Computed values

Within HSE06 (on a learned potential's structures, which DFT didn't relax again where its forces were small, with any size correction from that potential's own relaxations, and in HSE06's lattice), orthorhombic Ba4Mn3O10 (Cmce) is found to have a HSE06 hybrid-functional 3D percolation barrier for oxygen vacancy hopping of 2.54 eV. Within r2SCAN, BaSnTeO6 (P312) is found to have a mass per unit volume of 5.56 g/cm^3, a ΔE vs. competing phases of -33 meV atom⁻¹ and an atomization energy per atom of 4.69 eV/atom. Within the study of a defect in HSE06 (with r²SCAN's lattice and size correction), Cl_{O} in monoclinic Ba3V4O13 (C2/c) is found to have a donor level below the CBM (HSE06) of 1.83 eV and a deepest defect level from the nearest band edge (HSE06) of 1.83 eV. Within r²SCAN+D4, monoclinic Bi2OS2 (C2/m) is found to have a magnetic moment per atom of 0.00 Bohr magnetons per atom. Within r²SCANh, Mg18Zn8TiO27 (R-3m) is found to have an enthalpy of formation of -2.54 eV/atom. Within r2SCAN, tetragonal Hf2ZrSi2 (P4/mbm) is found to have a B0 of 145 GPa. Within RPBE, an orthorhombic ScCu5Ga7(001) slab (Imm2) (remark: on the ScGa4 side of (001), C next to Sc, H to Ga and Sc) is found to have a RPBE activation energy for CH4 dissociation from the gas phase of 1.549 eV, a transition-state energy ETS for dissociative adsorption of CH4 with the RPBE functional of 1.55 eV and a dissociative chemisorption energy of CH4 with fragments on neighbouring sites at the RPBE level of 1.37 eV. Within r2SCAN, a trigonal MgRhBi2(20-21) slab (P-3m1) is found to have a vacuum work function of 4.07 eV. Dy3Co6Sn5 (Immm) was studied in r²SCAN+rVV10, where its modulus of rigidity (G) equals 59 GPa and its E equals 149 GPa. Within r²SCAN+U+rVV10, Ti4TaO8 (C2/m) is found to have a B0 of 92 GPa. Within an optimally tuned hybrid (PBE-based), orthorhombic BaYCuTe3 (Cmcm) is found to have an optimally tuned αSR of 35.7 % and a spread of the Wannier function used for tuning of 3.21 Å². trigonal Li2BaTe2 (P-3m1) was studied in r2SCAN, where its r2SCAN high-frequency relative permittivity equals 5.03. an orthorhombic MoZn5(151) slab (Cmmm) was studied in r2SCAN, where its vacuum work function equals 4.31 eV. Within r2SCAN, tetragonal Ti3Rh2Cd3 (P4/mmm) is found to have an enthalpy of formation of -0.42 eV/atom. an orthorhombic Cu2HgS3(011) slab (Imm2) was studied in the study of adsorption in BEEF-vdW (on RPBE's structures), where its standard deviation of the hydrogen adsorption energy over the BEEF-vdW ensemble equals 0.23 eV. Within r2SCAN, tetragonal ScCuIn2 (I4/mmm) is found to have an elongation of the Wulff polyhedron of 1, a flatness of the crystal's equilibrium form of 1.17, a percentage of total facet area from the dominant form in the equilibrium morphology of 23 %, an average surface energy of the equilibrium crystal shape of 1.08 J/m^2, a formation energy of a 5 nm nanoparticle of -0.212 eV/atom and a sphericity of the Wulff shape of 0.96.